Calculated properties

NiCu2Ir in I4/mmm, #139 was studied in r2SCAN meta-GGA, where its theoretical bandgap equals 0.00 eV.